Calculated properties

According to r2SCAN, the (100) facet of Ag1 Cd6 O8 Tl1 (Fm-3m) has a surface energy of 0.72 J/m².

According to r2SCAN+rVV10, the (110) facet of Cs1 N2 V1 (Fd-3m) has a surface energy of 1.43 J/m².

According to r2SCAN, the (211) facet of In1 Pd2 Ti1 (Fm-3m) has a surface energy of 1.59 J/m².

According to r2SCAN, the (010) facet of B1 Li3 O8 P2 (P-1) has a surface energy of 0.51 J/m².

According to r2SCAN, the (010) facet of N2 O1 Ti2 (Iba2) has a surface energy of 1.74 J/m².

According to r2SCAN, the (10-1) facet of Fe5 Ga1 Mn2 N8 (Cm) has a surface energy of 1.33 J/m².

According to r2SCAN+rVV10, the (21-34) facet of Pb1 Sn1 Te2 (R-3m) has a surface energy of 0.38 J/m².

According to r2SCAN, the (331) facet of Co1 Fe1 Mg3 Nb1 (F-43m) has a surface energy of 1.53 J/m².